We ran PBEsol on a sheet of SrBrI (remark: doubtful) and found that its valence band maximum below the vacuum level is 7.0 eV. When a freestanding sheet of CrGaS₂I₂ is calculated with r2SCAN (remark: doubtful), the valence band maximum below the vacuum level is 6.0 eV. When a freestanding sheet of GeBiSbTe₄ is calculated with PBE, the valence band maximum below the vacuum level is 5.1 eV. When a freestanding sheet of GeSe (both in-plane lattice constants changed by +0.75%) is calculated with r2SCAN+rVV10, the valence band maximum below the vacuum level is 5.0 eV. When a sheet of MoS2 is calculated with LDA, the valence band maximum below the vacuum level is 6.1 eV. When a freestanding sheet of HfZrO₄ (hafnium zirconium oxide) is calculated with PBE, the valence band maximum below the vacuum level is 7.8 eV. When a freestanding sheet of ZrSe₂ (zirconium selenide) is calculated with HSE06@PBE, the valence band maximum below the vacuum level is 5.9 eV. We ran rSCAN on a sheet of MoSeTe (-0.75% uniaxial strain in its plane, at right angles to a shortest lattice vector) (remark: doubtful) and found that its valence band maximum below the vacuum level is 5.8 eV. We ran PBEsol on a freestanding sheet of ScSbS₃ (remark: doubtful) and found that its valence band maximum below the vacuum level is 6.6 eV. When a sheet of SnBrI is calculated with PBE (remark: doubtful), the valence band maximum below the vacuum level is 6.4 eV. When a sheet of HfSn2S5Se (-1.2% biaxial strain in its plane) is calculated with WC (remark: doubtful), the valence band maximum below the vacuum level is 6.0 eV. We ran PBE0@PBE on a freestanding sheet of PbSeO₃ and found that its valence band maximum below the vacuum level is 7.2 eV. We ran HSE06 on a freestanding sheet of CuF₂ (copper fluoride) (in the AgF₂ lattice) (remark: doubtful: this k-mesh is coarse for a metal) and found that its valence band maximum below the vacuum level is 9.3 eV. We ran PBE0@PBE on a freestanding sheet of BiSbSeTe₂ (in-plane uniaxial ε = +3%, ⊥ shortest lattice translation) and found that its valence band maximum below the vacuum level is 5.8 eV. When a freestanding sheet of MoTe₂ (molybdenum telluride) is calculated with rSCAN, the valence band maximum below the vacuum level is 5.1 eV. When a freestanding sheet of As₂Se₃ (in-plane uniaxial ε = +2.4%, ⊥ shortest lattice translation) is calculated with PBEsol, the valence band maximum below the vacuum level is 5.2 eV. We ran AM05 on a sheet of PtPdSe2S2 (+1.6% biaxial strain in its plane) and found that its valence band maximum below the vacuum level is 5.1 eV. When a freestanding sheet of WMoS₄ (tungsten molybdenum sulfide) is calculated with PBEsol, the valence band maximum below the vacuum level is 5.8 eV. When a sheet of Hf2ZrSe6 (+1.5% biaxial strain in its plane) is calculated with PBEsol, the valence band maximum below the vacuum level is 5.6 eV. We ran PBE on a freestanding sheet of NbMoS₄ (niobium molybdenum sulfide) and found that its valence band maximum below the vacuum level is 5.9 eV. We ran RPBE on a freestanding sheet of CdPb₃O₄ (cadmium lead oxide) (remark: doubtful) and found that its valence band maximum below the vacuum level is 4.4 eV. When a freestanding sheet of HfPtSSe₃ (both in-plane lattice constants changed by +2%) is calculated with HSE06@PBE (remark: doubtful), the valence band maximum below the vacuum level is 6.0 eV. We ran HSE06 on a freestanding sheet of Y₂Te₂Se and found that its valence band maximum below the vacuum level is 6.3 eV. We ran r2SCAN on a freestanding sheet of HfTiS₂Se₂ and found that its valence band maximum below the vacuum level is 5.9 eV.